DFT results

r2SCAN+rVV10 with HSE06 band edges gives an orthorhombic PbO(100)/hexagonal WSe₂(0001) heterostructure a band offset VBM(PbO) − VBM(WSe₂) of -0.521 eV and a band offset CBM(PbO) − CBM(WSe₂) of 0.963 eV.